Simulation summary

1. diamond cubic Si in Fd-3m, Pt on Si's site next to S on Si's site, charge +1, spin 1/2, about C1 symmetry, nucleus: Pt with 3 Si at 2.33 to 2.35 Å and 1 S at 2.45 Å, part of the defect and with the most spin: HSE06 (remark: transition-metal guests' couplings missed their lab check; much of the isotropic part may be the PAW potential's error; the orbital term is left out, and may be large) platinum-195 hyperfine interaction principal value of least magnitude 293 MHz, ¹⁹⁵Pt principal hyperfine coupling constant (second largest in magnitude) -572 MHz, ¹⁹⁵Pt principal hyperfine coupling constant (largest in magnitude) -613 MHz, core-polarization term of ¹⁹⁵Pt A_iso -119 MHz